DFT results

GeI2 (germanium(II) iodide) (space group Pnma, No. 62), window: 150 450 | r2SCAN+D4 | strongest Raman line between 150 and 450 cm⁻¹: 172 cm⁻¹ | scattering efficiency of the strongest Raman line between 150 and 450 cm⁻¹: 1440.6 10⁻⁹ per cm and steradian | scattering efficiency of all the Raman lines between 150 and 450 cm⁻¹, longitudinal ones aside: 1828.2 10⁻⁹ per cm and steradian | share of the strongest Raman line between 150 and 450 cm⁻¹ in the area of all above 50 cm⁻¹, longitudinal ones aside: 14 % | highest vibration at the zone centre, without the longitudinal shift: 193 cm⁻¹
SnCl3 (space group P31c) | r2SCAN+rVV10 (remark: with a line 84% as strong at 318 cm⁻¹) | strongest Raman line between 150 and 450 cm⁻¹: 283 cm⁻¹
demicheleite-(Br) (bismuth thiobromide), window: 150 450 | r2SCAN+D4 | strongest Raman line between 150 and 450 cm⁻¹: 293 cm⁻¹ | scattering efficiency of the strongest Raman line between 150 and 450 cm⁻¹: 3012.8 10⁻⁹ per cm and steradian | scattering efficiency of all the Raman lines between 150 and 450 cm⁻¹, longitudinal ones aside: 5444.4 10⁻⁹ per cm and steradian | share of the strongest Raman line between 150 and 450 cm⁻¹ in the area of all above 50 cm⁻¹, longitudinal ones aside: 27 % | highest vibration at the zone centre, without the longitudinal shift: 298 cm⁻¹